First-principles data

Formula	Symmetry	Theory	Calculated direct band gap [eV]
In4AsP3S8Se8	C2	r2SCAN+rVV10	1.886